| formula | system | functional | remark | result |
|---|---|---|---|---|
| amorphous GaZnO_x (Ga/Zn = 1/1) | interstitial H (charge -1) | DFT (r2SCAN) | not checked against measurements; a learned potential made the glass; with the core hole its sign may differ; some sites aren't minima in HSE06; some sites include a lasting rearrangement of the glass; most sites probably have a lower form | 1σ of the initial-state O 1s ΔBE across 34 sites (mean over O within 4 Å of the defect, vs. the same atoms without the defect) 0.10 eV |
| Ge(110) with a single hydrogen atom chemisorbed on each first-layer germanium atom | etch step (*Ge)Ge(OH)3 + H2O(g) + NH3(g) → *GeH + Ge(OH)4(g) + NH3(g) (H2O breaking the last Ge-Ge back bond, with NH3 as the proton's relay; once the site has reacted with 2 H2O), cell area 1.36 nm² | r²SCAN+rVV10 | may include the relief of strain in an etched pit | ΔE_ZPE (separated reactants → separated products) -0.03 eV |
| reaction CH₂CH* + O* → C₂H₂* + OH* on the Ir(100) surface | - | RPBE//rev-vdW-DF2 | - | energy barrier measured from the isolated adsorbed reactants 0.93 eV |
| AlH(CH₃)₂ adsorbed on Al/Cu-terminated θ-CuAl₂(101) | - | RPBE//rev-vdW-DF2 | the same calculation in rev-vdW-DF2 missed its lab check on binding energies | Gibbs adsorption energy within the harmonic approximation at 200 °C and 10 Pa 0.52 eV; Gibbs adsorption energy within the harmonic approximation at 300 °C and 10 Pa 0.78 eV; Gibbs adsorption energy within the harmonic approximation at 400 °C and 10 Pa 1.03 eV |
| clean (110)-oriented InP surface | surface In atom (bonded to 3 P, and to C of the adsorbate; level with the adsorbate-free surface's top heavy atom) beside the adsorbed product of the step ZnEt2 → ZnEt* + Et*, θ = 0.68 nm⁻² | r²SCAN on r²SCAN+rVV10 geometries | the product may have lower forms | net Bader charge of the indium atom in the ground state 1.00 e; net Bader charge of the core-ionized indium atom, core-hole charge included 1.19 e |
| amorphous In-Zn oxide (In:Zn = 1:2) | Zn atom (with a share of the trapped electrons; neighbours O at 1.95, 1.99 and 2.08 Å; nearest metal Zn at 2.48 Å; 1.68 Å from the defect) at an O vacancy (charge 0; the missing O was bonded to 4 Zn; nearest metals Zn at 1.6 Å, Zn at 1.7 Å, Zn at 1.8 Å, Zn at 2.4 Å and Zn at 3.4 Å) | HSE06 ΔSCF on r²SCAN geometries | not checked against measurements; a learned potential made the glass | Zn 2p XPS binding energy shift vs. the mean over Zn atoms in the defect-free film -0.13 eV |
| reaction Ru(CH3)Cp(CO)2* → Ru(CH3)(CO)2* + (Cp)* on Ru(0001) precovered with 7.5 NH per nm² | supercell area of 1.59 nm² | harmonic transition-state theory on RPBE//rev-vdW-DF2 | the layer has a lower arrangement that the search missed; DFT didn't follow the whole path; an earlier saddle may be higher; may be too fast, as any rise to the separated fragments isn't counted; the reactant is unbound in this method, so this means little | log10(kf/s⁻¹) at 200 °C -7.7; log10(kf/s⁻¹) at 300 °C -4.1; log10(kf/s⁻¹) at 400 °C -1.5 |
| amorphous GaZnO_x (Ga/Zn = 2/1) | Ga atom (bonded to 4 O; 3.93 Å from the defect) at interstitial H (charge -1; as a hydroxyl; nearest metals Zn at 2.3 Å, Ga at 2.4 Å, Ga at 2.5 Å, Zn at 2.6 Å and Ga at 3.3 Å) | DFT (r2SCAN) | such values missed their lab check; a learned potential made the glass; it may ionize in a larger cell; metals trap two of the electrons | ⁷¹Ga QCC (C_Q) -14.3 MHz; EFG tensor asymmetry 0.60 |